Calculations on Ca8SnPbO10 (space group P4) with HSE06 (remark: doubtful: it includes the strain energy of another functional's geometry) yield a mixing enthalpy with respect to I4 Ca₄PbO₅ and I4 Ca₄SnO₅ of 1.672 meV/atom.